Computed values

At the DD-PBE0 on HSE06 geometries level, interstitial Ti in 4H-silicon carbide (4H polytype, charge +1, spin 3/2, about C3v symmetry, nucleus: C with 4 Si at 1.79 to 1.89 Å, 4.0 Å from the atom with the most spin, mean of 3 alike) shows a ¹³C Fermi contact term a of 3.80 MHz, a ¹³C anisotropic hyperfine parameter b (A∥ = a + 2b) of 0.56 MHz and a local spin population from Voronoi analysis of 0.013 electrons.